Simulation summary

B4AlP3As2 [R3m, #160] / PET-MAD-S 1.6 (machine-learned potential) / minimum optical phonon frequency ω_min at the Γ point (imaginary modes negative): 88.67 cm⁻¹
Cd3ZnS3Te [R3m] / BLYP / minimum optical phonon frequency ω_min at the Γ point (imaginary modes negative): 42.94 cm⁻¹